Simulation summary

formula & functional & remark & adsorption energy from the free atom (negative if bound) [eV] \\
\hline
V/Ru(10-10) (single adatom) & RPBE & the same calculation in r2SCAN+rVV10 missed its lab check on metal adatoms; the program warned about an electronic state; the slab's magnetism may be an artefact & -4.926 \\